When a surface Ru atom (bonded to 3 H and 9 Ru, and to Cl of the adsorbate; 0.1 Å above the adsorbate-free surface's top heavy atom) beside reacted Cl2 (split into 2 × Cl (on Ru)) on ruthenium (0001) bearing a complete H adlayer in the fcc positions (coverage 0.99 × 10¹⁴ cm⁻²) is calculated with r2SCAN on r2SCAN+rVV10 geometries (remark: other products may be lower), the atoms-in-molecules (AIM) charge on Ru in the ground state is 0.32 e and the Bader charge on Ru in the core-hole state, including the charge of the hole is -0.01 e.
We ran r2SCAN on r2SCAN+rVV10 geometries on a surface Ru atom (bonded to 6 Al and 4 Ru, and to F of the adsorbate; 0.1 Å above the adsorbate-free surface's top heavy atom) beside intact adsorbed CF3 on bare RuAl (110) substrate (coverage 1.00 × 10¹⁴ cm⁻²) (remark: at best metastable, as a reacted form is lower) and found that its atoms-in-molecules (AIM) charge on Ru in the ground state is -1.57 e and its Bader charge on Ru in the core-hole state, including the charge of the hole is -1.41 e.
When isolated Ru atom on free-standing monolayer 1H-MoS2 with one Re-for-Mo substitution (where the adatom comes to rest) is calculated with r2SCAN+rVV10, the Bader charge of Ru is 0.36 e, the Hirshfeld spin moment of Ru is 0.69 μB, the net magnetic moment (spin) is 1 μB, the distance of closest approach between Ru and S atoms is 2.17 Å and the distance of closest approach between Ru and Mo atoms is 2.67 Å.